{"compound": "K4TlInCl6", "space_group": "C2/m, monoclinic", "method": "r²SCAN+SOC", "energy relative to the composition-weighted average of K2TlCl3 and K2InCl3 in their Immm forms [meV atom⁻¹]": -0.066}